Calculated properties

| crystal | space group | system | functional | remark | energy of substitution [eV] |
|---|---|---|---|---|---|
| In$_2$GaP$_2$Sb | P3m1, trigonal | Fe dopant on a Ga site, substitution level 1/4 | PET-OMat-S (machine-learned potential) | - | 1.21 |
| Zn$_6$S$_2$Se$_3$Te | Pm, monoclinic | P dopant on a Se site (site 3 of 3), substitution level 1/6 | PBEsol | - | 1.57 |
| Mn3Ni3AsP2 | P-6 | Al substituting for Ni, 1 in 9 | PBE | not the ground state | 1.44 |
| Zr2AlC MAX phase | P63/mmc | Cl substituting for C, 1 in 8 | LDA | doubtful: it includes the strain energy of another functional's geometry | 0.07 |
| LaCl$_3$ | P$\bar{3}$, trigonal | Br dopant on a Cl site, substitution level 1/18 | PBEsol | doubtful: it includes the strain energy of another functional's geometry | 0.43 |
| ordered TiS$_{0.5}$Se$_{1.5}$ | P3m1, trigonal | W dopant on a Ti site (next to 6 Se), substitution level 1/8 | MACE-MPA-0 (machine-learned potential) | doubtful: it includes the strain energy of another functional's geometry | 1.37 |
| ordered LiMg$_{0.75}$Cd$_{0.25}$ | R$\bar{3}$m, rhombohedral | Zn dopant on a Mg site (8-fold site), substitution level 1/12 | PBEsol | doubtful: it includes the strain energy of another functional's geometry | 0.09 |
| In2NAs | R3m | Sn substituting for In (3-fold site), 1 in 14 | MACE-MPA-0 (machine-learned potential) | - | 0.58 |
| Cu$_3$Sn | P6$_3$/mmc, hexagonal | Cd dopant on a Sn site, substitution level 1/6 | PBEsol | doubtful | 0.32 |
| In2GaAlO6 | P-6m2 | Cd substituting for In, 1 in 6 | r2SCAN | doubtful: it includes the strain energy of another functional's geometry | 3.28 |
| ordered Si$_{0.5}$Ge$_{0.5}$ | P$\bar{6}$m2, hexagonal | Sb dopant on a Ge site, +0.8% (0001) epitaxial strain, dopant fraction 1/18 | r2SCAN | - | 1.01 |
| Ta$_2$TiMoC$_2$ | P3m1, trigonal | Mn dopant on a Ti site, substitution level 1/4 | r2SCAN | - | 1.38 |
| ordered W$_{0.5}$Mo$_{0.5}$O$_3$ | P4mm, tetragonal | Nb dopant on a Mo site, substitution level 1/4 | WC | doubtful: it includes the strain energy of another functional's geometry | -0.88 |
| α-Si3N4 | P31c | C substituting for N (site 4 of 4), 1 in 16 | revPBE | doubtful: it includes the strain energy of another functional's geometry | 3.59 |
| L10 PdAu | - | Li dopant on a Pd site, substitution level 1/16 | PET-MAD-S 1.6 (machine-learned potential) | - | -1.46 |
| In2S3 | R-3c | Cd substituting for In, 1 in 12 | SevenNet-0 (machine-learned potential) | - | 0.44 |
| orthorhombic Nb1 Re1 S8 W2 | Pmm2 | $\mathrm{Ta_{W}}$ center (site 2 of 2), 1 in 4 | vdW-DF-C09 | doubtful: it includes the strain energy of another functional's geometry | -0.64 |
| Sc$_2$InGaO$_6$ | Cm, monoclinic | N dopant on an O site (next to 1 Ga), substitution level 1/18 | SevenNet-l3i5 (machine-learned potential) | - | 4.87 |
| body-centered cubic Nb | - | Li on a lattice site, substitution level 1/32 | PET-OMat-S (machine-learned potential) | - | 1.45 |
| CdZnGa$_4$O$_8$ | F$\bar{4}$3m, cubic | Ni dopant on a Ga site, substitution level 1/8 | PBEsol | - | 3.13 |
| ordered NiGe$_{0.25}$Si$_{0.75}$ | R3, rhombohedral | Sb dopant on a Ge site, substitution level 1/4 | PBE | doubtful: it includes the strain energy of another functional's geometry | 1.44 |
| 1T-HfS2 | P-3m1 | N substituting for S, under +1.6% of biaxial strain in the (0001) plane, 1 in 18 | PET-MAD-S 1.6+D3(BJ) (machine-learned potential) | - | 1.41 |
| RuSbAs | Pmn2$_1$, orthorhombic | Pb dopant on an As site, ε$_{biaxial}$ = -1%, strain plane (010) in the ordered-cell basis, doping level 1/8 | revPBE | doubtful: it includes the strain energy of another functional's geometry | 1.79 |
| ordered PtS$_{0.5}$Se$_{1.5}$ | P3m1, trigonal | Te dopant on a Se site (site 1 of 3), substitution level 1/12 | LDA | doubtful: it includes the strain energy of another functional's geometry | 0.23 |